Calculated properties

## InAlN2 (P3m1)
HSE06@PBE results
theoretical bandgap energy: 2.1 eV
experiment: Al0.5In0.5N (alloy, wurtzite, P63mc): optical gap = 2.56 eV (film, sputtered on sapphire, degenerate n-type 10^20-10^21 cm-3, Burstein-Moss shifted)

## wurtzite CdO (P63mc), (11-20) surface, 7.3 Å film
DFT (PBEsol) results
average nearest-neighbor distance ⟨dNN⟩: 2.133 Å
slab thickness between the outermost nuclei: 5.549 Å
shortest interatomic distance: 2.103 Å

## Zn2AsBr (#160)
PBE+D3 results
remark: doubtful: it includes the strain energy of another functional's geometry
E_form: -0.4 eV/atom

## Ta2WS6 (#8)
DFT-LDA results
average DOS within approximately ±0.2 eV of the Fermi level: 0.543 states/eV per atom

## Y2ScInN4 (R-3m)
DFT-LDA results
θD from elastic constants: 598.2 K

## α-PbO2-type GeO2
DFT (PBEsol) results
ω_max(Γ) of the simulation cell: 784.1 cm⁻¹

## In3Ga5Al2Sb10 (#6)
r²SCAN+D3(BJ) results
remark: doubtful: the gap is so narrow that the bands may be inverted
harmonic mean of the directional hole effective masses: 0.069 m_e

## IrTe2 (C2/m), (110) surface, 9.3 Å film
DFT (r2SCAN) results
average DOS within approximately ±0.2 eV of the Fermi level: 0.480 states/eV per atom

## AgCu2Al3 (C2)
PET-OMat-S (machine-learned potential) results
atomic volume: 15 Å3/atom

## TiMoS3Se (P3m1), neutral Ti vacancy, 24-atom cell
r²SCAN+D3(BJ) results
average displacement of first-nearest-neighbor atoms away from the defect site: -0.219 Å
maximum change in position of a host atom: 0.869 Å

## MgZnO2 (P3m1), (11-20) surface, 4.9 Å film
DFT (PBEsol) results
γ_surf: 1.3 J m⁻²

## IrCu5Al4 (C2/m), (010) surface, 8.0 Å film
DFT (r2SCAN) results
average DOS within approximately ±0.2 eV of the Fermi level: 0.412 states/eV per atom